CoAu3Al4 in P-3m1 by DFT (LDA) -> lowest zone-centre optic mode frequency (negative when imaginary) 68.87 cm^-1
Cu4Pd3Sn3 in P3m1 by LAK (remark: doubtful: it includes the strain energy of another functional's geometry) -> ΔHf 0.09 eV/atom
Sr3Cd2SnGe in C2/c, #15 by PET-OMat-S (machine-learned potential) -> isotropic shear modulus μ (Hill approximation) 13.91 GPa, E_VRH 36.19 GPa, max. Γ phonon freq. (computed cell) 165.1 cm^-1, energy per atom referenced to the Imm2 atomic arrangement 0.256 meV/atom, Poisson's ratio νH in the Hill approximation 0.300, longitudinal sound velocity vl (polycrystalline) 3.138 km/s
Ga2PAs in P3m1, #156 by GFN1-xTB (tight binding) (remark: without LO-TO splitting) -> ω_max(Γ) 327 cm^-1